1. Cl6 Hg3 Se2 Zr1 in P21/c: HSE06 calculated smallest direct band-gap energy Eg,dir 4.03 eV, calculated fundamental gap including spin–orbit effects 3.80 eV, calculated direct band gap with SOC 4.03 eV
2. Cl6 K1 Sn1 Tm1 in P312: r2SCAN+rVV10 shifted to the HSE06 gap n∞ 1.81, high-frequency relative permittivity 3.26, refractive index at a wavelength of 589 nm 1.85, optical birefringence (λ → ∞) 0.061, birefringence Δn at 589 nm 0.069, Abbe number 23